Computed values

Al₂AsP (space group P4̄m2), external pressure of 8 GPa by PBEsol on HSE06 bands + spin-orbit coupling (remark: doubtful) -> hole mobility at 300 K (along c) 175.7 cm²/(V s)
AlSSbSi (space group P3m1) by PBEsol on HSE06 bands + spin-orbit coupling (remark: doubtful) -> hole mobility at 300 K (along c) 0.558 cm²/(V s)
C₂SiTi (space group P4̄m2) by PBEsol on HSE06 bands + spin-orbit coupling (remark: doubtful) -> hole mobility at 300 K (along c) 348.8 cm²/(V s)